First-principles data

Formula	Space group	System	Theory	Remark	Result
Mg₄Sb₂S	I4/mmm, #139	-	HSE06	-	calculated smallest direct gap 0.945 eV; directionally averaged hole effective mass (harmonic mean) 0.294 mₑ
MnAgGa₂	P4/mmm, #123	-	MS2	-	net magnetic moment μ 0.57 μB/atom
MgPd₄O₈	R3̄m, #166	+1.2% [112̄0]/[11̄00] shear strain	MS-PBEl	doubtful: the cells may differ in a second way, such as a distortion that only some of them made, so their differences needn't come from the stated change	density of states N(E) averaged over approximately EF ± 0.4 eV 0.476 states/eV per atom
CsScZnF₆	P312, #149	-	HSE06	-	calculated energy band gap 7.92 eV
Sc5Sn4	C2/m	-	PBEsol	-	elastic Debye temperature θD 311.1 K
Ni₃AgCuGa₃	Pmm2, #25	-	r2SCAN	-	density of states N(E) averaged over approximately EF ± 0.2 eV 0.464 states/eV per atom
Mg2HfTiIr2Zn2	P-4m2	-	rev-vdW-DF2	-	heat of formation -0.48 eV/atom
TaRuCoAl	Pmmm, #47	same cell size and shape as TaRuCoCu	HISS	doubtful: a missing or small moment may come from starting with too little spin, or none	density of states N(E) averaged over approximately EF ± 0.2 eV 0.333 states/eV per atom; highest spin magnetic moment among all atomic sites 0.315 Bohr magnetons
CaMnF₆	R3̄, #148	-	r2SCAN+SOC	-	net magnetic moment μ 0.37 μB/atom
MgBe₂Zn₂S₅	R3m, #160	R3m chemical order, 30% hetero-pairs	HSE06	-	average volume per atom 18.1 A^3/atom
Fe₂MnPd	Fm3̄m, #225	-	MS-PBEl	-	net magnetic moment μ 2.42 μB/atom
Lu₂Co₃NiSi₄	Ibam, #72	Ibam chemical order, 25% hetero-pairs	r2SCAN	-	calculated energy band gap 0.00 eV